* fluorine interstitial (F_i) in a-In-Ga-Zn-O with In:Ga:Zn = 4:1:1, site where it relaxes to a fluoride ion in charge state -1, F coordinated to two In atoms at 2.13 and 2.17 Å, E$_{F}$ at the CBM, relative to ½F$_{2}$: r2SCAN meta-GGA (remark: a learned potential made the glass; not checked against measurements; one site in one model; includes a lasting rearrangement of the glass) defect formation energy, q = -1 -3.07 eV
* CCHCHCHC on the (110) surface of molybdenum: r²SCAN+rVV10//rev-vdW-DF2 (remark: the same calculation in rev-vdW-DF2 missed its lab check) E$_{f}$ (vs. CH$_{4}$(g), H$_{2}$(g)) 4.17 eV
* c-C(CH$_{3}$)N(CH$_{3}$)SiN(CH$_{3}$)/Ru(10$\bar{1}$1): r²SCAN+rVV10//rev-vdW-DF2 (remark: the same calculation in rev-vdW-DF2 missed its lab check) formation energy relative to CH$_{4}$(g), NH$_{3}$(g), SiH$_{4}$(g) and H$_{2}$(g) 1.31 eV
* N on O's site in amorphous In-Zn oxide (In:Zn = 1:1), at an O site originally bonded to Zn at 1.93 Å, Zn at 1.95 Å, In at 2.05 Å, Zn at 2.18 Å, Fermi level at the conduction band minimum, against ½N2 and ½O2: r2SCAN meta-GGA (remark: a learned potential made the glass; not checked against measurements, and a related check on crystals missed; one site in one model) defect formation energy, q = +1 5.11 eV